DFT results

Q: What does HSE06 on r²SCAN+rVV10 geometries give for Be-doped rocksalt Al₀.₇₅Sc₀.₂₅N with 18.8% cation substitution and charge-compensating vacancies on 6.25% of the nitrogen sites (relaxed lattice parameters and positions (zero stress), one Al₂₇Sc₁₂Be₉N₄₅ SQS, no configurational averaging) (remark: not checked against measurements)?
A: The valence-band maximum relative to that of the wurtzite phase, aligned at the anions is 0.40 eV and the CBM relative to wurtzite CBM (aligned at the anions) is -0.22 eV.

Q: What does r²SCAN+rVV10 give for wurtzite AlN alloyed with B at 8.33% of the cation sites (film orientation (0001), biaxial strain +1%, one Al₄₄B₄N₄₈ SQS, switching path: uniform, via layered hexagonal)?
A: The V‡ per cation site is 18.61 Å3, the c/a at the transition state is 1.454 and the computed energy band gap (at the transition state) is 4.06 eV.

Q: What does HSE06 give for Sr-Sn co-doped wurtzite AlN with 8.33% Sr and 8.33% Sn on the cation sites (relaxed lattice parameters and positions (zero stress), one Al₄₀Sr₄Sn₄N₄₈ SQS, no configurational averaging) (remark: the same calculation in r2SCAN+rVV10 missed its lab check)?
A: The electromechanical coupling coefficient k_t² is 5.4 %.

Q: What does r²SCAN+rVV10 give for the etch step (*C)3SiH + HF(g) + HF(g) → (*C)3SiF + HF(g) + H2(g) (HF replacing H, with a second HF as the proton's relay) on 4H-SiC(0001) with a single hydrogen atom chemisorbed on each first-layer Si atom (supercell cross-section 0.98 nm²) (remark: on the hexagonally stacked one of this polytype's two terraces)?
A: The Si-F distance at the transition state (a bond that the reaction forms) is 2.01 Å, the F-H distance at the transition state (a bond that the reaction forms) is 1.21 Å, the H-H distance at the transition state (a bond that the reaction forms) is 1.02 Å, the F-H distance at the transition state (a bond that the reaction breaks, shorter of two) is 1.08 Å, the F-H distance at the transition state (a bond that the reaction breaks, longer of two) is 1.12 Å and the scissile Si–H bond length in the transition structure is 1.67 Å.

Q: What does r²SCAN molecular dynamics give for one impact of a neutral 4 eV Xe atom on Pt(111) without adsorbates (θi = 45° from the normal, impact parameters b1 = 1.72 Å and b2 = 1.99 Å (both top-layer Pt), Ts = 0 K, depth = 0 at the topmost host atom, negative above) (remark: one trajectory, not a mean)?
A: The ΔPE at 172.7 fs is 1.05 eV, the ΔPE at 244.7 fs is 0.76 eV, the ΔPE at 304.7 fs is 0.57 eV, the ΔPE at 364.7 fs is 0.43 eV, the ΔPE at 424.7 fs is 0.53 eV and the ΔPE at 466.7 fs is 0.59 eV.

Task: estimate the transition-state theory on rev-vdW-DF2//r²SCAN+rVV10 result for (dimethylamino)trimethylsilane adsorbed on amorphous MoO₃ with 4.1 × 10¹⁴ OH/cm² (model of Mo native oxide) (1.46 nm² supercell, gas pressure 10 Pa) (remark: not checked against measurements; a lower, reacted state exists; an electron probably moves on adsorption; one patch of a glass that a learned potential made; the adsorbed molecule is an ion).
Answer: log10 of the equilibrium site occupancy (fraction of sites) by the intact molecule at 250 °C, neglecting reactions -6.4

Task: estimate the HSE06 on r²SCAN geometries result for an O atom (bonded to 3 Ga; 3.73 Å from the defect) at interstitial H (charge -1; as H on metal; nearest metals Ga at 1.6 Å, Ga at 1.9 Å, Ga at 2.8 Å, Ga at 2.9 Å and Ga at 2.9 Å) in amorphous-phase Ga₂O₃ (remark: such values missed their lab check; a learned potential made the glass; usually not the lowest form at this charge).
Answer: ¹⁷O quadrupolar coupling constant C_Q 5.61 MHz

Task: estimate the ωB97M-V//r²SCAN+rVV10 result for ClF₃ adsorbed on α-cristobalite SiO₂(101) with 2.4 × 10¹⁴ OSiMe3 and 2.4 × 10¹⁴ OH per cm² (coverage 0.61 per nm², reacted: split into CH3Cl (with CH3 from the surface, unbound), CH3F (with CH3 from the surface, unbound) and 2 × F (on Si), 3 Cl-F bonds opened) (remark: not checked against measurements; one of several forms of this termination; other products may be lower).
Answer: reactive adsorption energy relative to the gas-phase molecule (negative = exothermic) -9.63 eV

Task: estimate the optB88-vdW//r²SCAN+rVV10 result for the reaction Ru(chd)(CO)3 → C9H7O3Ru* + H* (by C-H scission, on the surface's metal atoms; Ru(chd)(CO)3 = tricarbonyl(1,3-cyclohexadiene)ruthenium) at a full inhibitor layer of butanethiol (bound by BuSH → C4H9S* + ½ H2; 5.6 per nm²), less one molecule per cell, on clean TiN(100) surface (simulation cell cross-section 1.78 nm²) (remark: not checked against measurements; from a constrained structure, not a true saddle; the reference layer relaxed to a lower form).
Answer: ΔETS (vs. separated reactants) 2.58 eV, activation barrier relative to the adsorbed state 3.28 eV and TS energy on the inhibited surface relative to that on the uninhibited surface, each at its best site 2.74 eV

Task: estimate the LAK on r²SCAN geometries result for an O atom (bonded to 1 In, 1 Ga and 2 Zn; 2.65 Å from the defect) at an O vacancy holding one H (charge -1; as H on metal; the missing O was bonded to 2 In, 1 Ga and 1 Zn; nearest metals In at 1.6 Å, In at 2.0 Å, Zn at 2.2 Å, Ga at 3.3 Å and Ga at 3.4 Å) in amorphous-phase InGaZnO₄ (remark: such values missed their lab check; a learned potential made the glass; metals trap two of the electrons, and in HSE06 such forms are almost never as stable as charge +1; the sign means little, as η is near 1).
Answer: ¹⁷O quadrupolar coupling constant C_Q 3.43 MHz

Q: What does r²SCAN give for a Ge vacancy close to the interface of a Si₀.₅Ge₀.₅ epilayer pseudomorphically strained to Si(001) (0.7 Å into the Si0.5Ge0.5 from interface 1, at a site bonded to 1 Ge + 3 Si, Fermi level at the VBM of Si0.5Ge0.5, against Ge) (remark: one site in one model; a nearby site is lower; a lower state of another sort isn't counted; includes a wider rearrangement of the stack; not checked against measurements)?
A: The defect formation energy in charge state 0 is 3.11 eV and the defect formation energy in charge state -1 is 3.29 eV.

Task: estimate the PBEsol on r²SCAN+rVV10 geometries result for an unsupported 5-cation-layer Hf₀.₅Zr₀.₅O₂ (101) slab cleaved from the tetragonal P42/nmc phase (5 H₂O adsorbed on each side of the slab per 45 Å² cell, Hf and Zr on alternating planes, indexed to a 3.6 × 3.6 × 5.2 Å bulk cell) (remark: not checked against measurements; some molecules are loosely bound and turn easily; sensitive to the arrangement of H).
Answer: absolute electrostatic potential energy difference between the vacuum regions on either side of the slab 0.91 eV